r²SCAN+rVV10 run on Cl-passivated Si(111), reaction SiH4(g) + Cl* → SiH3* + HCl(g) (exchange with a surface group; the two bonds swap partners) at a surface Si atom, periodic cell with a 1.15 nm² cross section finished: Si-Si distance at the transition state (a bond that the reaction forms) = 2.59 Å, H-Cl distance at the transition state (a bond that the reaction forms) = 1.61 Å, Si-H distance at the transition state (a bond that the reaction breaks) = 1.65 Å, Si-Cl distance at the transition state (a bond that the reaction breaks) = 3.01 Å, lower bound on the transition state's imaginary frequency = 707 cm-1